DFT results

Crystal	Space group	Case	Functional	Remark	Result
monoclinic ZrO2	-	(N(O)–Al(Zr)) defect complex, charge +1, spin 1/2, on the O site with 3 Zr at a mean 2.09 Å, about C1 symmetry, nucleus: Zr with 6 O at 2.03 to 2.30 Å and 1 N at 2.24 Å, 2.24 Å from the atom with the most spin	PBEsol on HSE06 geometries	this charge is never the stable one; the isotropic part is numerically unsure by about 3 MHz; the isotropic part lacks core polarization	⁹¹Zr Fermi contact term A_iso 7.45 MHz
splitting of SiCl3N(CH3)2* into N(CH3)2* and SiCl3* on the (010) face of NiSi terminated by nickel and silicon (b the shortest axis, c the longest)	-	-	RPBE//rev-vdW-DF2	not checked against measurements	reaction energy relative to isolated adsorbed species, without coadsorbate interactions -0.63 eV
amorphous SrTiO3	-	reaction Sr-O + NH3 → Sr-NH2 + H-O of one molecule with one Sr-O bond, at one 2.54 Å bond picked for a low transition state, with the attacked Sr bonded to 6 O, and the leaving O to 1 Ti and 3 Sr at angles of 98°, 109° and 133° to the bond	r2SCAN on r2SCAN+rVV10 geometries	barely checked against measurements; a learned potential made the glass; other bonds change too; probably about 0.2 eV too low, to judge by coupled cluster on molecules; the search is unsure in glasses with a metal; the attacked bond doesn't fully break	transition-state energy relative to the gas-phase molecule and pristine glass 0.50 eV; activation energy relative to the molecule's lowest-energy state next to the bond 0.54 eV
interstitial H near the interfaces of HfO2 over SiO2 on Si(001)	-	2.8 Å into amorphous SiO2 from interface 3 (second SiO2/HfO2 interface), bonded to 1 O at charge +1 and to 1 Si at charge -1	TASK	one site in one model; its depth differs with its charge; the same calculation in HSE06 missed its lab check	+1/-1 trap level above the silicon valence band edge 0.46 eV
BN	F-43m	Cr on B's site, charge -1, spin 2, about Cs symmetry, nucleus: N with 3 B at 1.49 to 1.51 Å and 1 Cr at 1.86 Å, 1.86 Å from the atom with the most spin, mean of 2 alike	DFT-HSE06	-	smallest-magnitude principal value of the ¹⁴N hyperfine tensor -0.88 MHz; principal component of A(¹⁴N) with the second-largest magnitude -2.24 MHz; principal ¹⁴N hyperfine coupling constant of largest magnitude -2.96 MHz; core spin-polarisation contribution to the ¹⁴N Fermi contact term -0.29 MHz
bixbyite In2O3	No. 206	Os(In), charge +3, spin 1, on the In site with 6 O at a mean 2.19 Å, about C2 symmetry, nucleus: In with 6 O at 2.13 to 2.41 Å, 3.43 Å from the atom with the most spin, mean of 2 alike	DD-PBE0 on HSE06 geometries	-	¹¹⁵In nuclear quadrupole coupling constant 204 MHz; Voronoi spin population of the atom 0.007 electrons
reaction Rh(EtCp)(CO)2* → Rh(CO)2* + (EtCp)* on Rh(111) precovered with 10.2 H per nm²	-	1.57 nm² surface supercell	rev-vdW-DF2	DFT didn't follow the whole path	r(Rh···C) of the scissile bond in the transition structure 2.23 angstrom; transition-state imaginary-mode wavenumber with immobile slab atoms, sign dropped 19 cm-1; net adsorbate charge at the transition state from Bader analysis -0.09 e; E_ZPE(TS) − E_ZPE(IS) -0.07 eV
tetragonal P4mm BaTiO3(001) ferroelectric capacitor with Pt(001) electrodes under short-circuit boundary conditions	-	17 cation planes, BaO-terminated, fcc Pt strained to the film, abrupt single-domain model, all outermost cations at the top interface replaced by Pb, P pointing away from the top interface, planes numbered from the interface P points away from	r2SCAN+rVV10	not checked against measurements	out-of-plane polar cation–anion displacement δz in cation plane 13 0.14 angstrom; out-of-plane polar cation–anion displacement δz in cation plane 14 0.15 angstrom; out-of-plane polar cation–anion displacement δz in cation plane 15 0.15 angstrom; out-of-plane polar cation–anion displacement δz in cation plane 16 0.15 angstrom; out-of-plane polar cation–anion displacement δz in cation plane 17 0.17 angstrom
first intermediate in the aqueous cleavage of the Si-O bond of Si(OSi(OH)3)F2-OSi(OH)3 (a cluster model of SiO2) by HF2⁻	-	3 further explicit waters, etchant at 1 mol/L, associative path; at this point: adduct	B3LYP-D4/C-PCM	-	Si-O bond distance (bond to the leaving group) 1.656 angstrom
ZrN	No. 225	under uniaxial strain perpendicular to (100), in-plane lattice parameters fixed	DFT-r2SCAN	past the first instability in r2SCAN	true tensile stress at 12% strain 32.6 GPa; true tensile stress at 15% strain 32.7 GPa; true tensile stress at 18% strain 31.5 GPa
LaF3(0001)	-	ligand transfer F* + HI → I* + HF, which hands I to a top La atom (originally bonded to 9 F), 1.33 nm² cell	transition-state theory on r2SCAN+rVV10	this method missed its lab check on barriers; a higher saddle may lie on the way; a lower path may exist; other bonds change too; the products lie above the transition state; the saddle may be that of another motion	log10 of the rate per empty site in s⁻¹ for gas-phase reactant at 1 Torr crossing the barrier at 350 °C 4.3; log10 of the rate constant (s⁻¹) from the adsorbed state at 150 °C 11.5; log10 of the rate constant (s⁻¹) from the adsorbed state at 250 °C 11.6; log10 of the rate constant (s⁻¹) from the adsorbed state at 350 °C 11.7
zinc-blende GaAs	F-43m	Te on As's site next to interstitial H, in its lowest form at each charge	DD-r2SCAN	the pair may not be bound	relaxation volume of the defect with charge +2, electron chemical potential at the VBM 27.8 Å³; trace of the relaxation volume tensor for q = +2, EF at the CBM 64.1 Å³; (dE_f/dε_∥)_min over orientations, (001) biaxial strain, tension positive, q = +2, EF = E_VBM -154 meV/%; max. slope of formation energy vs. (001) biaxial tensile strain across orientational variants of the defect, q = +2, EF = VBM -139 meV/%; strain sensitivity of the defect formation energy under [110] uniaxial tensile stress, signed minimum over orientations (q = +2, Fermi level at VBM) -90 meV/%; max. dE_f/dε over orientations (uniaxial stress ∥ [110], tensile ε > 0, q = +2, EF = E_VBM) -62 meV/%
Br adsorbed on clean InP(110), coverage 2.7 nm⁻²	-	removal of one surface atom as InBr(g), surface unit cell of 1.47 nm²	RPBE//r2SCAN+rVV10	not checked against measurements; a rebuilt layer, which a real surface needn't reach; an upper bound	energy cost of removal at the easiest site found, with any ligands abstracted from the surface 1.43 eV
4H-SiC(0001) surface with every top-layer Si capped by one H, after 1.0 H per nm² are exchanged for I	-	reaction H(surface) + HI(g) → I(surface) + H2(g), surface unit cell of 0.98 nm²	rev-vdW-DF2//r2SCAN+rVV10	r2SCAN+rVV10 missed its lab check on metals; on the hexagonally stacked one of this polytype's two terraces	mean energy change of the reaction on going from zero to this coverage -0.81 eV
tetragonal PbTiO3	No. 99	Ir(Pb)	DFT-HSE06	-	lowest stable charge state -1 e
bare Ag(111)	-	ordered monolayer of the alkyne C6H10 (R-C≡CH → RCC* + ½ H2, R = butyl), 3.97 molecules per nm², 2 per cell	rev-vdW-DF2	this kind of calculation missed its lab check; such tilts were far too large	average chain tilt angle with respect to the surface normal 65 deg